Calculated properties

| Formula | Case | Theory | Result |
|---|---|---|---|
| adsorbed cyclo-C(CH2CH3)CH2CH2CH2CH2 on the (10-11) surface of ruthenium | - | rev-vdW-DF2 | net Bader charge on the adsorbate -0.10 e; work function change on adsorption (one adsorbate per 0.93 nm²) -1.24 eV; highest harmonic wavenumber of the adsorbate 3014 cm-1 |
| SeEt2 adsorbed on hydroxylated α-Al2O3(0001), with 15.3 bridging OH per nm² | coverage 0.73 per nm², intact | r2SCAN+rVV10 | net Bader charge on the adsorbate 0.03 e; vacuum level shift on adsorption 0.03 eV |